DFT results

Crystal, Case, Theory, Remark, Result
amorphous InGaZnO4 of low density (4.75 g/cm³), "O atom (bonded to 1 In, 1 Ga and 1 Zn; 3.61 Å from the defect) at interstitial H (charge -1; as a hydroxyl; nearest metals Ga at 2.4 Å, Zn at 2.5 Å, In at 2.5 Å, Zn at 3.0 Å and In at 3.0 Å)", HSE06 on r2SCAN geometries, "such values missed their lab check; a learned potential made the glass; it may ionize in a larger cell; metals trap two of the electrons, and in HSE06 such forms are almost never as stable as charge +1", C_Q (e²qQ/h) of ¹⁷O 5.04 MHz
amorphous In-Zn oxide (In:Zn = 2:1), "O atom (bonded to 3 In and 1 Zn; 3.26 Å from the defect) at an O vacancy (charge +2; the missing O was bonded to 3 In; nearest metals In at 2.2 Å, In at 2.4 Å, In at 2.6 Å, In at 3.2 Å and Zn at 3.3 Å)", LAK on r2SCAN geometries, "such values missed their lab check; a learned potential made the glass; the sign means little, as η is near 1", C_Q (e²qQ/h) of ¹⁷O -1.59 MHz
amorphous In-Ga-Zn-O (In:Ga:Zn = 3:2:1), "O atom (bonded to 3 In; 3.15 Å from the defect) at an O vacancy holding one H (charge +1; as H on metal; the missing O was bonded to 2 In, 1 Ga and 1 Zn; nearest metals Ga at 1.9 Å, Zn at 2.5 Å, In at 2.7 Å, In at 3.1 Å and In at 3.6 Å)", LAK on r2SCAN geometries, such values missed their lab check; a learned potential made the glass, C_Q (e²qQ/h) of ¹⁷O 5.13 MHz
a-In-Ga-O (cation ratio In:Ga = 1:1), "O atom (bonded to 3 In and 1 Ga at 1.90 to 2.39 Å), pristine structure from quench run 4", LAK on r2SCAN geometries, such values missed their lab check; a learned potential made the glass, C_Q (e²qQ/h) of ¹⁷O 3.47 MHz
amorphous In-Ga-Zn oxide (In:Ga:Zn = 4:2:3), "O atom (bonded to 1 In, 1 Ga and 1 Zn; to 2 In, 1 Ga and 1 Zn without the defect; 3.19 Å from the defect) at an O vacancy (charge +2; the missing O was bonded to 2 In and 2 Zn; nearest metals Zn at 2.3 Å, In at 2.5 Å, Zn at 2.6 Å, In at 3.1 Å and In at 3.3 Å)", HSE06 on r2SCAN geometries, such values missed their lab check; a learned potential made the glass, C_Q (e²qQ/h) of ¹⁷O 5.81 MHz
a-In2O3, "O atom (bonded to 4 In; 3.00 Å from the defect) at interstitial H (charge +1; as a hydroxyl; nearest metals In at 2.9 Å, In at 2.9 Å, In at 2.9 Å, In at 3.1 Å and In at 3.1 Å)", HSE06 on r2SCAN geometries, such values missed their lab check; a learned potential made the glass, C_Q (e²qQ/h) of ¹⁷O 3.24 MHz
amorphous In-Ga-Zn oxide (In:Ga:Zn = 2:1:2), "O atom (bonded to 2 In, 1 Ga and 1 Zn; 3.45 Å from the defect) at an O vacancy (charge 0; the missing O was bonded to 2 In and 2 Zn; nearest metals In at 2.0 Å, In at 2.2 Å, Zn at 2.6 Å, Zn at 3.1 Å and In at 3.7 Å)", LAK on r2SCAN geometries, such values missed their lab check; a learned potential made the glass; it may ionize in a larger cell, C_Q (e²qQ/h) of ¹⁷O -0.61 MHz
amorphous In-Ga-Zn oxide (In:Ga:Zn = 1:3:2), "O atom (bonded to 2 In and 1 Ga at 1.81 to 2.17 Å), defect-free, quenched sample 4", HSE06 on r2SCAN geometries, such values missed their lab check; a learned potential made the glass, C_Q (e²qQ/h) of ¹⁷O 4.76 MHz
amorphous In-Ga oxide (In:Ga = 3:1), "O atom (bonded to 3 In and 1 Ga; 3.51 Å from the defect) at interstitial H (charge -1; as H on metal; nearest metals In at 1.8 Å, In at 2.0 Å, Ga at 2.8 Å, In at 3.0 Å and Ga at 3.7 Å)", r²SCAN, such values missed their lab check; a learned potential made the glass; usually not the lowest form at this charge, C_Q (e²qQ/h) of ¹⁷O 1.95 MHz; quadrupolar asymmetry 0.45
amorphous In-Ga-Zn-O (In:Ga:Zn = 5:1:6), "O atom (of a hydroxyl; neighbours Zn at 2.01 Å (which has 4 O), In at 2.17 Å (5 O), Zn at 2.32 Å (5 O); H at 0.990 Å; 0.99 Å from the defect) at interstitial H (charge +1; as a hydroxyl; nearest metals Zn at 2.4 Å, Zn at 2.4 Å, In at 2.5 Å, Zn at 2.8 Å and In at 2.9 Å)", r²SCAN, such values missed their lab check; a learned potential made the glass, C_Q (e²qQ/h) of ¹⁷O -4.14 MHz; quadrupolar asymmetry 0.49
a-In-Zn-O (cation ratio In:Zn = 5:1), "O atom (bonded to 4 In at 2.12 to 2.23 Å), pristine structure from quench run 1", r2SCAN with semicore states, such values missed their lab check; a learned potential made the glass, C_Q (e²qQ/h) of ¹⁷O 1.18 MHz
amorphous In-Ga-Zn-O (In:Ga:Zn = 3:1:1), "O atom (bonded to 4 In; 3.76 Å from the defect) at an O vacancy holding one H (charge -1; as H on metal; the missing O was bonded to 3 In; nearest metals In at 1.8 Å, In at 2.0 Å, In at 2.5 Å, Zn at 2.6 Å and In at 3.6 Å)", HSE06 on r2SCAN geometries, "such values missed their lab check; a learned potential made the glass; metals trap two of the electrons, and in HSE06 such forms are almost never as stable as charge +1; the sign means little, as η is near 1", C_Q (e²qQ/h) of ¹⁷O 3.12 MHz